MACE-MPA-0 (machine-learned potential) gives ZrSSe (space group Pnma) a volume of 19.0 Å³ per atom.

DFT-HSE06 predicts that a neutral gallium vacancy defect (Vac_Ga) (10-fold site) in Ba-Co-Ga compound BaCo2Ga9 (space group P6/mmm) (supercell size: 24 atoms) has a density of states within about 0.4 eV of the Fermi level of 0.250 states/eV per atom.

vdW-DF3-opt2 gives a neutral scandium-on-zinc antisite (Sc_Zn) (12-fold site) in Sc-Zn compound ScZn2 (space group P6_3/mmc) (36-site supercell, μ_Zn at the Zn-rich limit) (remark: doubtful: it includes the strain energy of another functional's geometry) a defect formation energy of 1.74 eV.

DFT-PBEsol predicts that FeAgCuO4 (iron silver copper oxide) (space group C2/c) has a lattice constant a of 7.933 Å, a lattice constant b of 9.691 Å and a lattice constant c of 5.576 Å.

DFT (LDA) gives CsKTeSe (space group P3m1) a mean electron mass of 0.25 electron masses.

DFT-PBEsol predicts that MgHg4S4Se (space group Imm2) has a volume of 25.5 Å³ per atom.

DFT-PBEsol gives InSn5Ge6Si4 (space group P1) (middle one of the dopant pairs) (remark: doubtful: the reference from which the result counts may be unsound) an interaction energy of the pair (negative for attraction) of 0.149 eV.

HSE06+D3 gives VCdI4 (vanadium cadmium iodide) (space group C2/m) a calculated band gap of 2.41 eV.

DFT-r2SCAN predicts that Nb substituting for Ti in Ti3Ag3S8 (space group R-3m) (1 in 6) has a density of states within about 0.4 eV of the Fermi level of 0.326 states/eV per atom.

DFT-r2SCAN gives titanium at the manganese position (Ti_Mn) in Mn-Co-Ni compound MnCoNi2 (space group P4/mmm) (substitution level 1/8) (remark: doubtful) a substitution energy of -0.53 eV.

DFT-HSE06 predicts that Lu12AsPS8 (space group Amm2) has a density of states within about 0.4 eV of the Fermi level of 0.403 states/eV per atom.

HSE12s gives the (010) surface of Pd5Au (space group C2/m) (4.1 Å film) (remark: doubtful: it includes the strain energy of another functional's geometry) a surface energy of 1.39 J/m².

DFT-r2SCAN predicts that a film, in (100) orientation, of Sc-Fe-Co compound Sc4FeCo3 (≈9-Å-thick layer, film plane {110} in the underlying cubic frame, outermost Co exchanged for Ni) (remark: doubtful) has a work function of 3.98 eV.

MEAM (force field) predicts that the Pt-Al compound Pt8Al (space group I4/mmm) has a bulk modulus of 283 GPa.

r2SCAN+D3(BJ) predicts that beryllium at the indium position (Be_In) (3-fold site) in In3Se4 (indium selenide) (space group R-3m) (substitution level 1/12) (remark: doubtful) has a substitution energy of -0.06 eV.

DFT-PBEsol gives antimony at the silicon position (Sb_Si) (site 4 of 4) in NbW3Si8 (niobium tungsten silicide) (space group P4/mmm) (substitution level 1/32) a substitution energy of 1.65 eV.